Computed values

monoclinic CdSn2ZnO4 (space group Pm, monoclinic) was studied in SCAN+rVV10, where its electron effective mass m* equals 0.22 m0.
Ca2Sn2SbP (space group P4mm) was studied in GGA-PBEsol, where its density of states N(E) averaged over approximately EF ± 0.2 eV equals 0.234 states/eV per atom, its GH equals 22.82 GPa, its Young's modulus E in the Hill approximation equals 58.21 GPa, its elastic stiffness coefficient c11 equals 75.91 GPa, its elastic stiffness coefficient c12 equals 48.27 GPa and its elastic stiffness coefficient c13 equals 17.90 GPa.